Simulation summary

MnI2 (manganese iodide) (C2/m), uniaxial [010] strain of +1.6% by HSE06 → largest atomic spin magnetic moment 4.515 μ_B; vs measured: unstrained MnI2 (hexagonal, P-3m1): ordered moment 4.6 μB (for Mn, neutron diffraction)